Simulation summary

excess K atom in non-crystalline Sc2O3, EF = Eg/2 above the VBM
functional: r2SCAN
remark: not checked against measurements; a learned potential made the glass
most stable charge state: 1 e

substitutional H at a lattice site 5.2 Å below the ferromagnetic Ni(100) surface, including vacancy formation, with H sitting at the side of the vacancy
functional: RPBE on rescaled rev-vdW-DF2 geometries
remark: the same calculation in rev-vdW-DF2 missed its lab check on pure metals
substitution energy (H taken from gaseous ½ H2, Ni returned to ferromagnetic solid Ni): 1.36 eV

hafnon (hafnium orthosilicate), nearest-neighbor N(O)–F(O) pair, charge state 0
functional: r2SCAN
remark: such values missed their lab check, which had only other elements
initial-state Hf 4f binding-energy shift from the perfect crystal (one atom 2.0 Å from the defect's centre): -0.28 eV
initial-state Hf 4f binding-energy shift from the perfect crystal (one atom 3.3 Å from the defect's centre): -0.45 eV
initial-state Hf 4f binding-energy shift from the perfect crystal (one atom 3.4 Å from the defect's centre): 0.28 eV

Rh(111) (clean), band of the antisymmetric Co-C stretch of CH bonded to two C and Co (2 modes per cell) at the reacting site after the step CoCp(CO)2 → Co(C5H5)(CO)* + CO*, lateral cell size 1.0 nm²
functional: rev-vdW-DF2
remark: such values missed their lab check in r2SCAN+rVV10; the product may have lower forms
harmonic wavenumber (intensity-weighted mean): 352 cm-1